Simulation summary

CdAlGaS4 [I-4] by HSEsol (remark: doubtful: it includes the strain energy of another functional's geometry) -> mixing enthalpy with respect to I-4 CdGa2S4 and I-4 CdAl2S4 0.339 meV atom⁻¹